Simulation summary

Compound  Functional  Remark  Result
hexagonal Hf (10-10) on scheelite-type HfGeO4 (001)  r2SCAN+rVV10 with HSE06 band edges  this method failed a lab check: a barrier's change between two metals on one substrate  electron barrier height 1.56 eV; hole barrier height 4.68 eV
tetragonal AlInP2 (112) [zincblende (110)] covered by tetragonal ZnF2 (100)  r2SCAN+rVV10  -  work of separation 1.39 J/m^2; shortest interatomic distance across the interface 1.81 Å; dipole-induced potential shift at the interface -0.402 eV
hexagonal Si3N4 (0001) covered by hexagonal V2AlC (0001)  r2SCAN+rVV10  -  shortest interatomic distance across the interface 2.08 Å; dipole-induced potential shift at the interface 0.273 eV
Cd (0001)/HfO2 (101) (tetragonal zirconia type) stack  r2SCAN+rVV10  -  interfacial distance 2.60 Å